1. nitrided SiO2 on Si(001), Si atom (bonded to 4 Si at 2.32 to 2.35 Å; 1.9 Å into the Si from the interface) in a stack: PBEsol ΔSCF on HSE06 geometries (remark: atoms' shifts narrowly missed their lab check; one small model of the interface; the frozen core made Si's shifts 12% too large in test molecules) Si 2p XPS peak shift towards higher binding energy from the average position inside the elemental silicon -0.15 eV, Si 2p binding energy shift without final-state screening, measured from the average line inside the silicon -0.28 eV, final-state (relaxation) component of the Si 2p chemical shift referenced to the mean peak position inside the silicon 0.13 eV